Q: What does r²SCAN give for the (11-20) surface of Si3Ge2Sn (P3m1) (6.0 Å film, hydrogen-capped)?
A: The γ (relative to bulk and molecular H2) is 0.183 J/m2.

Task: estimate the PBEsol result for the (110) surface of half-Heusler NiMnSb (F-43m) (10.4 Å film).
Answer: average DOS within approximately ±0.2 eV of the Fermi level 0.370 states/eV per atom and highest spin moment of any atom 3.802 μ_B

Q: What does HSE06@PBE give for a (100)-cut slab of HfO2 (ca. 12 Å thick)?
A: The calculated bandgap energy is 5.93 eV.

Q: What does r2SCAN+D3(BJ) give for a Cd_Al center (site 4 of 4) in ordered AlSe0.75S0.25 (P3m1, #156) (1 of 16 replaced)?
A: The substitutional energy is 1.53 eV.